First-principles data

Crystal, Case, Method, Remark, Nuclear quadrupole coupling constant C_Q of ¹⁷O [MHz]
amorphous InGaZnO4, "O atom (bonded to 3 In and 1 Zn; 3.51 Å from the defect) at interstitial H (charge -1; as a hydroxyl; nearest metals In at 2.6 Å, Zn at 2.6 Å, Ga at 2.7 Å, In at 2.7 Å and In at 2.7 Å)", LAK on r2SCAN geometries, "such values missed their lab check; a learned potential made the glass; metals trap two of the electrons, and in HSE06 such forms are almost never as stable as charge +1", -2.54